Calculated properties

compound, case, method, remark, arsenic-75 quadrupolar coupling constant CQ [MHz], integrated spin magnetization in the atom's Voronoi volume [electrons]
gallium(III) arsenide (GaAs), "(H_i + V_Ga) complex, charge 0, spin 1, about Cs symmetry, nucleus: As with 3 Ga at 2.44 to 2.46 Å, with the most spin, mean of 2 alike", r2SCAN on HSE06 geometries, the ground state is unsure, 48.1, 0.381